Computed values

Crystal; Symmetry; System; Theory; Remark; Result
Ti₂Nb₄N₃I₂Cl₄(001) slab; C2/m, #12; -; r2SCAN+D4; -; work function 4.00 eV
La₃VO₇; P6₃, #173; Ca substitutional on La (Ca_La); derived from HSE06, and from the study of a defect (r2SCAN, against HSE06's band edges, with one trapped carrier's self-interaction removed); -; distance of the dopant's acceptor level from the nearer band edge 1.08 eV
ScCoSi; Pnma; -; r²SCAN; -; volume 14.5 Å³/atom
Sc₆Ge₃N₈; P3̄m1, #164; treated as non-magnetic; r²SCAN; -; "density 4.27 g/cm³; cohesive energy 5.75 eV/atom"
SrAg₃Ru₄O₁₂; C2/m, #12; -; r²SCAN; -; bulk modulus 104 GPa
MgNi₇Sn₄O₁₆(101̄4) slab; R3̄m, #166; -; r²SCAN; -; surface energy 1.29 J/m2
Pt₁₄Te₁₃; R3, #146; -; r2SCAN+rVV10; -; calculated band gap 0.00 eV
Ga₂SeS; P6₃mc, #186; -; r²SCAN; -; formation energy -0.72 eV/atom
Pb4ZrTi3O12; I4mm; -; r2SCANh; -; calculated band gap 3.18 eV
Mo₂Pd; P2₁/m, #11; -; r²SCAN; -; volume 15.3 Å³/atom
Sr₂YS₃; P6₃/mmc, #194; -; r2SCAN+rVV10; -; formation energy -2.36 eV/atom
ScTiCo₂Si₂(112) slab; Pmn2₁, #31; -; r²SCAN; -; surface energy 2.13 J/m2
GdBi₂₂Cu₈ScO₄₈; C2, #5; -; r2SCAN+U; -; formation energy -1.30 eV/atom
Ac2AlVO6; I4/mmm; -; HSE06; -; "calculated least direct gap 2.65 eV; density 8.76 g/cm³; energy above competing phases 6 meV/atom"
Pb₃Er₈Bi₅Te₂₄; Cm, #8; -; RPBE; on (001); "double layer's capacitance in RPBE 13.6 μF/cm²; potential of zero charge in RPBE 0.50 V"
YPaAs2; P4/nmm; (001) surface, slab: large; RPBE; -; "adsorption energy of H by RPBE 0.78 eV; adsorption energy of CO by RPBE -0.45 eV; adsorption energy of H less that of CO by RPBE 1.23 eV"
KY2CuS4; Cmcm; (131) surface; r²SCAN; -; surface energy 0.62 J/m2
dihafnium sulfide (Hf₂S); P6₃/mmc, #194; (101̄1) surface; r2SCAN+rVV10; -; work function 4.08 eV
Sr7Sb2O12; R32; (01-12) surface; r²SCAN; -; adsorption energy of whole CH4 in r2SCAN -0.27 eV
Na4P2Se6; C2/m; -; HSE06; -; calculated band gap 2.73 eV
AgAl(CO₃)(OH)₂; Imma, #74; -; r²SCAN; -; formation energy -1.63 eV/atom
Mg2NiRhAs2; Pmn21; -; r²SCAN; -; volume 15.7 Å³/atom
ZnPt₃O₇; R3̄, #148; -; HSE06; -; calculated band gap 3.14 eV
MgZn₇O₈(213̄0) slab; P3m1, #156; -; r²SCAN; -; surface energy 1.22 J/m2